First-principles data

Pd2V3 [I4/mmm, no. 139] | HSE06 | density of states within about 0.2 eV of the Fermi level 0.557 states/eV per atom